Calculated properties

Q: What does PBEsol give for Hf2SiN4 in Fd-3m, no. 227 (fixed Ge2SiN4 cell)?
A: The νH is 0.379, the vL (polycrystal) is 7.976 km/s, the speed of sound (shear waves, polycrystal) is 3.523 km/s and the θD from the mean sound velocity is 561.1 K.

Task: estimate the WC result for L12 Ag3Au in Pm-3m (on the lattice of Ag3In).
Answer: νH 0.365, vL (polycrystal) 3.299 km/s, speed of sound (shear waves, polycrystal) 1.521 km/s and θD from the mean sound velocity 194.4 K

Task: estimate the r²SCAN result for Ca3AsCl3 in Pm-3m, no. 221.
Answer: νH 0.223, vL (polycrystal) 5.492 km/s, speed of sound (shear waves, polycrystal) 3.278 km/s and θD from the mean sound velocity 359.4 K

Q: What does PBEsol give for cubic CdCsBr3?
A: The νH is 0.301, the vL (polycrystal) is 3.119 km/s, the speed of sound (shear waves, polycrystal) is 1.663 km/s and the θD from the mean sound velocity is 172.3 K.

Q: What does PBEsol give for CdCsI3 in Pm-3m, no. 221?
A: The νH is 0.302, the vL (polycrystal) is 2.698 km/s, the speed of sound (shear waves, polycrystal) is 1.436 km/s and the θD from the mean sound velocity is 138.7 K.

Task: estimate the PBE result for AlAgCs2F6 in Fm-3m, no. 225.
Answer: νH 0.391, vL (polycrystal) 3.270 km/s, speed of sound (shear waves, polycrystal) 1.385 km/s and θD from the mean sound velocity 180.5 K

Task: estimate the r²SCAN result for GeS in Fm-3m (on the lattice of GeSe).
Answer: νH 0.132, vL (polycrystal) 4.932 km/s, speed of sound (shear waves, polycrystal) 3.211 km/s and θD from the mean sound velocity 372.9 K

Q: What does PBEsol give for zinc-blende BP?
A: The νH is 0.137, the Vickers hardness predicted by an empirical model is 24.61 GPa, the vL (polycrystal) is 11.37 km/s, the speed of sound (shear waves, polycrystal) is 7.373 km/s and the θD from the mean sound velocity is 1065 K.
When it is measured, the Poisson's ratio is 0.19, the Vickers hardness is 33 GPa (indentation) and the Debye temperature is 985 K.

Task: estimate the PBE result for half-Heusler FeVSb.
Answer: νH 0.335, vL (polycrystal) 5.524 km/s, speed of sound (shear waves, polycrystal) 2.753 km/s and θD from the mean sound velocity 363.7 K

Q: What does PBE give for BeCo2Ti in Fm-3m, no. 225?
A: The νH is 0.270, the vL (polycrystal) is 7.033 km/s, the speed of sound (shear waves, polycrystal) is 3.948 km/s and the θD from the mean sound velocity is 590.3 K.

Task: estimate the PBEsol result for IrVSi in F-43m, no. 216.
Answer: νH 0.333, vL (polycrystal) 5.793 km/s, speed of sound (shear waves, polycrystal) 2.898 km/s and θD from the mean sound velocity 388.9 K

Task: estimate the r²SCAN result for CdS in F-43m, no. 216 (fixed CdSe cell).
Answer: νH 0.254, vL (polycrystal) 3.750 km/s, speed of sound (shear waves, polycrystal) 2.152 km/s and θD from the mean sound velocity 232.4 K
In experiments on unstrained CdS (P63mc), the transverse speed of sound is 1.8 km/s (300 K). In experiments on unstrained CdS (hexagonal, P63mc), the Poisson's ratio is 0.38 (293 K, polycrystal average from single-crystal data). In experiments on unstrained CdS (hexagonal, point group 6mm, P63mc), the longitudinal speed of sound is 4.5 km/s (single crystal, extensional mode). In experiments on unstrained CdS (wurtzite, P63mc), the Debye temperature is 219.32 K (from elastic constants).